1. L12 TaRh₃: LDA ΔHf -0.6 eV per atom
2. TiNb₈C₈ [No. 162]: PBEsol ΔHf -0.7 eV per atom